Within DD-RSH-CAM, Na substituting for Al in tetragonal ordered In0.5Al0.5P [P-4m2] is found to have a photoluminescence linewidth at room temperature for recombination of a conduction-band electron with the defect in charge state -1 of 0.32 eV. Within DD-RSH-CAM, Ag on Mg's site in MgZn3Se4 [P-43m] (an ordered alloy) (remark: this method missed its lab check on levels) is found to have a photoluminescence linewidth at room temperature for recombination of a conduction-band electron with the defect in charge state 0 of 0.28 eV. Sr substituting for Li in ferroelectric LiNbO3 was studied in DD-RSH-CAM (remark: this method missed its lab check on levels), where its 300 K emission peak width (FWHM) for capture of a VBM hole by the 0 charge state equals 0.72 eV. A Si interstitial defect in monoclinic Al7BN8 [Cm] (ordered alloy) was studied in DD-RSH-CAM (remark: a lower state may be missing; not converged with the cell's size; this method missed its lab check on levels), where its 300 K emission peak width (FWHM) for capture of a VBM hole by the +1 charge state equals 0.77 eV. P on Al's site in Al4Sb3As [P-43m] (an ordered alloy) was studied in HSE06, where its photoluminescence linewidth at room temperature for recombination of a conduction-band electron with the defect in charge state +1 equals 0.24 eV. Na on Zn's site in Zn2SnO4 [P4122] (on the 4a site with 6 O neighbours at a mean 2.12 Å) was studied in HSE06 (remark: a lower state may be missing; a charge may not be stable; not checked against measurements), where its photoluminescence linewidth at room temperature for recombination of a conduction-band electron with the defect in charge state 0 equals 0.65 eV. Ir substituting for Al in yttrium aluminum garnet (Y3Al5O12) (Wyckoff 16a site, 6-fold coordinated by O, mean neighbour distance 1.92 Å) was studied in DD-RSH-CAM, where its photoluminescence linewidth at room temperature for recombination of a conduction-band electron with the defect in charge state +1 equals 0.74 eV. Interstitial Pt in zinc-blende ZnS [F-43m] was studied in HSE06 (remark: a lower state may be missing; a charge may not be stable; this method missed its lab check on levels), where its photoluminescence linewidth at room temperature for recombination of a conduction-band electron with the defect in charge state +1 equals 0.34 eV.